With r2SCAN ΔSCF on r2SCAN+rVV10 geometries, we obtain for a surface Ru atom (bonded to O and 9 Ru, and to Ga of the adsorbate; 1.1 Å below the adsorbate-free surface's top heavy atom; one of 3 alike) beside reacted GaEt3 (split into C4H10Ga (on Ru) and C2H5 (on Ru)) on 0.25 ML O(hcp)/Ru(0001)-(2×2) (adsorbate coverage of 0.99 per nm²) (remark: its lab check passed, but had no case like this; other products may be lower) a core-level Ru 3d5/2 binding energy (from the Fermi level, calibrated to one measured line) of 280.05 eV, a core-level Ru 3d5/2 binding-energy shift (relative to the substrate's own line) of 0.06 eV, an initial-state part of the Ru 3d5/2 shift (relative to the substrate's own line) of 0.12 eV and a final-state (screening) part of the Ru 3d5/2 shift (relative to the substrate's own line) of -0.06 eV.

With r2SCAN, we obtain for a S-on-Si substitution (S_Si) in zincblende SiGe (chemically ordered alloy, defect charge +2) (remark: such values missed their lab check; one k-point can split like atoms by about 0.3 eV) an initial-state Ge 2p binding-energy shift from the perfect crystal (mean over 4 atoms 2.5 Å from the defect's centre) of 1.44 eV.

With HSE06, we obtain for Ta diffusing interstitially in monoclinic HfO2 (path: the lowest for long-range travel along one line, charge +2) (remark: a rival form or path lies close; the supercell may bias an open shell's anisotropy; not checked against measurements) a lowest principal value of the saddle's elastic dipole less the ground state's orientation average (positive if it expands the crystal) of -10.3 eV, a middle principal value of the saddle's elastic dipole less the ground state's orientation average (positive if it expands the crystal) of 5.6 eV and a highest principal value of the saddle's elastic dipole less the ground state's orientation average (positive if it expands the crystal) of 19.2 eV.

Calculations on benzaldehyde adsorbed on amorphous SiO2 with 2.1 OSiMe3 and 2.1 OH per nm² (coverage 0.69 per nm², reacted: C8H9O (with CH3 from the surface, on Si)) with r2SCAN+rVV10 (remark: not checked against measurements; one small patch, and a learned potential made the glass; the surface is metastable, as it has a lower form; other products may be lower) yield a reactive adsorption energy from the gas (negative if exothermic) of -1.85 eV.

With HISS, we obtain for N on O's site in amorphous InGaZnO4 (cooled at 270 K/ps) (remark: a learned potential made the glass; not checked against measurements, and a related check on crystals missed) a standard deviation over sites of the transition level (+1/-1) of 0.34 eV and a standard deviation over sites of the transition level above valence band (+1/-1) of 0.33 eV.

Calculations on the reaction Mo(CH3C(O)CHC(CH2)O)(acac)* → Mo(acac)* + CH3C(O)CHC(CH2)O* on Mo(321) (acac: acetylacetonate) with rev-vdW-DF2 (remark: the barrier may be too low, as DFT didn't follow the whole path) yield a Mo-O distance in the transition state (breaking bond) of 3.04 Å, a magnitude of the transition state's imaginary frequency (rigid slab) of 111 cm-1, a net Bader charge on the adsorbate in the transition state of -2.64 e and a zero-point correction to the forward barrier of -0.10 eV.

Calculations on Co substituting for Al at the Σ5 (310)[001] symmetric tilt grain boundary in NiAl with the CsCl structure (1 solute atom per 0.78 nm²) with RPBE (remark: not checked against measurements) yield a segregation energy from a substitutional site in bulk NiAl (negative if bound) (most stable site) of -0.42 eV.

With transition-state theory on optB88-vdW//r2SCAN+rVV10, we obtain for HfCl4 adsorbed on a full inhibitor layer of 2,2,6,6-tetramethyl-3,5-heptanedione (enol) (bound by Hthd → C11H19O2* + ½ H2; 1.3 per nm²), less one molecule per cell, on pristine Cu(111) (1.48 nm² periodic slab, gas held at 10 Pa) (remark: not checked against measurements; with estimated vibrations) a log10 of the equilibrium fractional coverage by the intact molecule, ignoring reactions (250 °C) of -2.0.

With HSE06//r2SCAN+rVV10, we obtain for the removal of one surface atom as SiH(g) on originally adsorbate-free Si(111) in the (2×2) adatom/rest-atom reconstruction, with 1.3 H nm⁻² added by adsorption (lateral cell area of 1.53 nm²) (remark: not checked against measurements; an upper bound) a removal energy (at the easiest site found, with any ligands taken from the surface) of 6.53 eV.